[r²SCAN+rVV10] anatase TiO2 with 2 N for O and 1 O vacancy in 16 formula units, lowest arrangement found, stress-free, space group Pm, the ideal anatase cell's axes a ≤ b (remark: not checked against measurements; an anion lies between two sites, so this means little; includes local shifts around the defects): mean Ti polar displacement ⟨ua⟩ = 0.000 Å, average b-axis polar displacement of titanium atoms = 0.041 Å, average polar displacement of Ti along c = 0.032 Å, P_ion (formal charges) = 9.4 μC/cm²
[transition-state theory on r²SCAN-D4//PBE0-D3(BJ)] gas-phase reaction W(O)HCl3 → WOCl2 + HCl (remark: not checked against measurements; the products need a change of spin): log10 of the high-pressure-limit rate constant in s⁻¹ at 200 °C = -7.9, log10 of the high-pressure-limit rate constant in s⁻¹ at 300 °C = -4.0, log10 of the high-pressure-limit rate constant in s⁻¹ at 400 °C = -1.3
[r²SCAN+rVV10] amorphous HfO₂ with 6.7×10¹⁴ OH/cm², reaction O-[C6H11]* + Hf(NMe2)4 → O-Hf(NMe2)3* + [C6H11]NMe2 (Hf(NMe2)4 = tetrakis(dimethylamido)hafnium) at a full inhibitor layer of 3-hexyne (bound by hexyne + H* → C6H11*; 2.5 per nm²), less one molecule per cell,, 1.19 nm² cell (remark: not checked against measurements; one patch of a glass that a learned potential made): ΔE, separated reactants → adsorbed products = -1.57 eV
[r²SCAN+rVV10] SiHCl₃ adsorbed on freestanding graphene, coverage 0.77 per nm², intact: surface deformation energy = 0.00 eV, energy cost of distorting the adsorbate from its free geometry to its adsorbed geometry = 0.00 eV, interaction energy between the distorted adsorbate and distorted surface = -0.37 eV, nonlocal dispersion component of E_ads = -0.25 eV, ΔZPE_ads = 0.01 eV, highest normal-mode wavenumber of the adsorbate in the harmonic approximation = 2300 cm-1
[B3LYP-D4/C-PCM with no outer waters] [Sb(C₂H₆O₇P₂)(OH)(H₂O)] in aqueous solution, seesaw, singlet, ligand bound by 2 phosphoryl O, protonated at alcohol O and phosphoryl O ×2; ligand, in any protonation state: 1-hydroxyethane-1,1-diphosphonate: bond length r(O-H) at the H bearing the most positive charge = 0.974 Å, ZPE = 383.1 kJ mol⁻¹, CN(Sb) = 4
[r²SCAN+rVV10] (110) ZnF₂ with one additional ZnF₂ unit, reaction Zn* + F* + Hhfac(g) → Zn(hfac)* + HF(g) at the added Zn atom (originally bonded to 5 F), 1.65 nm² cell (remark: not checked against measurements): ligand-uptake reaction energy = -0.97 eV
[r²SCAN molecular dynamics] β-Si₃N₄(101̄0) surface with 4.5 NH₂/nm² and 4.5 NH/nm², recoil ejection of NH2 from the surface, kick along the outward normal to the group NH2 as a whole, which has 1 N-Si bond to the surface and whose N lies 0.52 Å below the highest atom, 1.32 nm² cell at 0 K, one trajectory after a recoil of 5.418 eV: maximum restoring force on NH₂ = 3.87 eV/Å, vertical displacement of NH₂ at maximum force = 0.440 Å, emission angle θ with respect to the surface normal as the NH₂ comes clear = 11 degrees, in-plane COM kinetic energy of the outgoing NH₂ as it escapes the surface = 0.02 eV, ro-vibrational KE of NH₂ upon detachment from the surface = 0.04 eV, substrate kinetic energy as NH₂ escapes from the surface = 0.33 eV
[LAK on r²SCAN geometries] low-density amorphous InGaZnO₄ (4.75 g/cm³), In atom (neighbours O at 2.02, 2.06, 2.06 and 2.11 Å; nearest metal Zn at 3.26 Å; 4.72 Å from the defect) at an O vacancy holding one H (charge 0; as H on metal; the missing O was bonded to 2 In and 1 Ga; nearest metals Ga at 1.8 Å, In at 2.2 Å, In at 2.4 Å, Ga at 3.3 Å and Zn at 3.3 Å) (remark: a learned potential made the glass; it may ionize in a larger cell; this form is never the stable one in HSE06): s-channel spin population in the atom's projector augmented-wave sphere = 0.007 electrons, p component of the local spin magnetization in the PAW sphere = 0.003 electrons, atomic d spin population ρd within the PAW radius = 0.001 electrons
[ωB97M-V/SMD//B3LYP-D4] Si-N cleavage reaction in silicon nitride wet etching by aqueous OH⁻ (model cluster Si(NH₂)F₂-N(SiH₃)₂), 3 further explicit waters, etchant at 1 mol/L, associative path (remark: this method missed its lab check; the change with temperature is unreliable; ωB97M-V's Si-N barriers are far below those from measured etch rates): ΔG‡(80 °C, largest rise from reactants or any earlier minimum) = 62.6 kJ mol⁻¹, log₁₀(k_TST/s⁻¹) per bond (80 °C, [etchant] = 1 M) = 3.6
[ωB97M-V/SMD//B3LYP-D4] aqueous reaction of HF with Si(OH)₃-OB(OH)₂ (a model cluster for borosilicate glass) that breaks the Si–O bond, 3 further explicit waters, etchant at 1 mol/L, associative path (remark: this method missed its lab check; in ωB97M-V/SMD it lies below a neighboring minimum, so is no barrier from that side): Gibbs energy ΔG of transition state 2 (transfer of hydrogen) relative to the infinitely separated reactants at 25 °C = 29.3 kJ mol⁻¹, free energy at 25 °C of the third activated complex (cleavage of the Si-O bond) with the separated reactants taken as zero = 29.2 kJ mol⁻¹
[HISS + transition-state theory with r²SCAN prefactors] H_i in a-In-Ga-O (In:Ga = 1:1), mean over sites (remark: a learned potential made the glass; not checked against measurements; only 9 of 32 sites gave a value; in r2SCAN it would probably ionise first at some sites; a larger cell would probably lower r2SCAN's barrier at some sites): log10 hopping rate [s⁻¹], metal-bound H to OH, lowest-Ea hop, charge state -1, 100 °C = -3.9, log10 hopping rate [s⁻¹], metal-bound H to OH, lowest-Ea hop, charge state -1, 250 °C = 1.0, log10 hopping rate [s⁻¹], metal-bound H to OH, lowest-Ea hop, charge state -1, 400 °C = 3.8
[rev-vdW-DF2] reaction C2* → 2 C* on Al-terminated θ-CuAl2(001) (remark: the saddle has no imaginary mode on a rigid slab): C···C distance in the TS, breaking bond = 2.27 Å, total net Bader charge of the adsorbed species in the TS geometry = -4.13 e, ZPE difference between transition state and initial state = -0.07 eV
[r²SCAN+rVV10] O-deficient La-doped monoclinic HfO₂ (P21/c), 6.25% of cations replaced by La, 1.56% of O sites vacant to balance the dopant and 3.12% more vacant and uncompensated, stress-free, one quasi-random Hf30La2O61 cell: monoclinic angle β = 98.4 degrees, volume per cation site = 34.51 Å³
[DFT (LDA)] wurtzite AlN doped with 4.17% B on the cation sites, (0001) film at +1% biaxial strain, one quasi-random Al46B2N48 cell (remark: the same calculation in r2SCAN+rVV10 missed its lab check): kt^2 = 9.9 %
[PBEsol ΔSCF on r²SCAN+rVV10 geometries] α-cristobalite SiO2(101) with 4.9 single silanols per nm², N atom (in C6H19AlHfN3O2; bonded to 2 C and Hf; one of 3 alike) of the adsorbed product of the step Al-O-H* + Hf(NMe2)4 → Al-O-Hf(NMe2)3* + HNMe2 (earlier: AlMe3 monomer binds at O-H and loses Me as CH4, then H2O replaces the grafted group's Me with OH, releasing CH4 (twice)), coverage 0.61 per nm² (remark: its lab check passed, but had no case like this; the product may have lower forms): BE(N 1s) relative to E_vac of the surface prior to adsorption (single-line experimental calibration) = 403.49 eV
[rev-vdW-DF2] InMe3 adsorbed on bare Ta(110), coverage 0.81 per nm², reacted: split into InCH3 (on Ta) and 2 × CH3 (on Ta), 2 In-C bonds opened (remark: the same calculation in r2SCAN+rVV10 missed its lab check; other products may be lower): reactive adsorption energy from the gas (negative if exothermic) = -4.20 eV
[transition-state theory on r²SCAN+rVV10] silicon (100) surface, 2×1 dimer reconstruction, with one hydrogen atom on each dimer atom, H2 adsorbed, 1.18 nm² cell, gas at 10 Pa (remark: not checked against measurements): log10 θeq of the intact molecule at 250 °C, neglecting reactions = -7.7
[scalar-relativistic r²SCAN] Fe–Au pair (neutral atoms, isolated), lowest electronic state found, the interaction energy over the bare nuclei's repulsion (remark: not checked against measurements): screening function at r = 0.35 Å = 0.0874, screening function at r = 0.4 Å = 0.0677, screening function at r = 0.45 Å = 0.0535, screening function at r = 0.5 Å = 0.0429, screening function at r = 0.6 Å = 0.0277, screening function at r = 0.7 Å = 0.0177
[PBE0-D3(BJ)//ωB97X-D3(BJ)] gas-phase dissociation triaz → (CH3)2CHNNN + iPr, parent molecule: the neutral radical of the 1,3-diisopropyltriazenido ligand (remark: not checked against measurements): dissociation energy at 0 K = 0.67 eV
[r²SCAN-D4//ωB97X-D3(BJ)] Sr(allyl)(g) → Sr(g) + allyl(g) (remark: not checked against measurements): dissociation energy at 0 K = 1.78 eV
[B3LYP-D4/C-PCM] transition state in the aqueous cleavage of the Si-H bond of SiH2(SiH3)-H (a cluster model of silicon) by water, 3 further explicit waters, in pure water, direct path with no adduct; at this point: Si-O forms, Si-H breaks and 4 H transfers: Si–H_LG distance (LG: leaving group) = 1.677 Å, imaginary frequency magnitude = 472 cm-1, Si···O distance for the bond being formed = 1.818 Å, forming bond–leaving group bond angle = 173 degrees
[ωB97M-V//ωB97X-D3(BJ)] gaseous In(hfac), name: (hexafluoroacetylacetonato)indium: ΔE_relax (cation, neutral geometry → cation geometry) = -0.67 eV, energy change of the anion on relaxation from the neutral geometry = -0.53 eV
[rev-vdW-DF2//r²SCAN+rVV10] bare Mo(110), reaction InMe3 → InMe2* + Me* (InMe3 = trimethylindium) at a full inhibitor layer of (dimethylamino)trimethylsilane (bound by SiMe3(NMe2) → SiC5H14N* + ½ H2; 2.0 per nm²), less one molecule per cell,, 1.54 nm² cell (remark: not checked against measurements; other bonds change too): ΔE, separated reactants → adsorbed products = -3.73 eV
[r²SCAN+rVV10 on r²SCAN geometries] one Bi interstitial in carbon-doped oxide (SiCOH) with one in four bridges being CH₂, charge 0, mean over cells (remark: not checked against measurements; the glass is a bond-switching model; charge or spin leaves the guest in some cells; a saddle is unconfirmed): migration energy barrier to a distance of 10 Å, referenced to the lowest site = 1.68 eV
[PBEsol on HSE06 geometries] monoclinic ZrO2 (P21/c), F on O's site, charge 0, spin 1/2, on the O site with 3 Zr at a mean 2.09 Å, about C1 symmetry, nucleus: Zr with 6 O at 2.09 to 2.29 Å and 1 F at 2.22 Å, with the most spin (remark: hardly checked against measurements for such a metal; the orbital term is left out, and may be large; the isotropic part lacks core polarization): anisotropic component (A∥ − A_iso)/2 of the ⁹¹Zr hyperfine tensor = -8.58 MHz
[scalar-relativistic r²SCAN] P–Sr pair (neutral atoms, isolated), lowest electronic state found, relative to the separate atoms (remark: not checked against measurements): two-body interaction energy at 1.1 Å separation = 79.37 eV, two-body interaction energy at 1.2 Å separation = 52.21 eV, two-body interaction energy at 1.3 Å separation = 34.30 eV, two-body interaction energy at 1.4 Å separation = 22.66 eV, two-body interaction energy at 1.5 Å separation = 15.09 eV, two-body interaction energy at 1.6 Å separation = 10.01 eV
[scalar-relativistic r²SCAN] N–Cu pair (neutral atoms, isolated), lowest electronic state found, the interaction energy over the bare nuclei's repulsion (remark: not checked against measurements): screening function at r = 0.9 Å = 0.0123, screening function at r = 1 Å = 0.00791, screening function at r = 1.1 Å = 0.00471, screening function at r = 1.2 Å = 0.00244, screening function at r = 1.3 Å = 0.000884, screening function at r = 1.4 Å = -0.000143
[r²SCAN-D4/SMD//B3LYP-D4] aqueous-phase Si–H hydrolysis of Si(OH)₂F-H by H2O, 3 further explicit waters, in pure water, associative path (remark: this method missed its lab check): ΔG‡(25 °C, largest rise from reactants or any earlier minimum) = 61.2 kJ mol⁻¹, log₁₀(k_TST/s⁻¹) per bond (pure H₂O, 25 °C) = 2.1
[PBEsol on rescaled r²SCAN geometries] metallic silver (Fm3̄m), pair of substitutional Ga and In atoms on the Ag sublattice, 108-site supercell, 3.06 Å apart, on lattice sites 2.90 Å apart, sharing 4 host neighbours (remark: the same calculation in r2SCAN missed its lab check on indium's pairs in Cu and Ag): Eb (positive if bound) = -0.101 eV
[scalar-relativistic PBE0] isolated neutral Rh–Rh atom pair, lowest electronic state found, relative to the separate atoms (remark: not checked against measurements): two-body interaction energy at 1.4 Å separation = 25.62 eV, two-body interaction energy at 1.5 Å separation = 14.48 eV, two-body interaction energy at 1.6 Å separation = 7.457 eV, two-body interaction energy at 1.8 Å separation = 0.829 eV, two-body interaction energy at 2 Å separation = -1.115 eV, two-body interaction energy at 2.2 Å separation = -1.697 eV
[DD-r²SCAN] zinc-blende SiGe, B–vacancy defect pair (B_Ge–Va_Si), an ordered alloy, net spin 0 μB at charge +1 and 1 μB at charge 0 (remark: the carrier changes its orbital on the way; from an extrapolated curve; such barriers missed their lab check, and real ones can be far lower): classical e⁻ capture barrier (CCD curve crossing, q_initial = +1) = 2.41 eV
[DFT-r2SCAN] niobium trialuminide (I4/mmm), decohesion between adjacent (100) planes, D022 structure, cut between atomic planes 1.92 Å apart, with Nb and Al outermost on both sides: number of broken bonds per unit area = 48.7 per nm², longitudinal modulus along the plane normal = 266 GPa